Compound, System, Theory, Quadrupole coupling eQVzz/h of ⁷⁵As [MHz], Field-gradient asymmetry η, Net spin on the atom (in its Voronoi cell) [electrons], Net s spin on the atom (in its PAW sphere) [electrons], Net p spin on the atom (in its PAW sphere) [electrons]
GaAs, "Te-As pair (Te_{As}–As_{Ga}), charge 0, spin 1/2, about C3v symmetry, nucleus: As with 4 Ga at 2.44 to 2.45 Å, 5.53 Å from the atom with the most spin, mean of 3 alike", hybrid DFT (HSE06), -13.3, 0.26, 0.013, 0.002, 0.005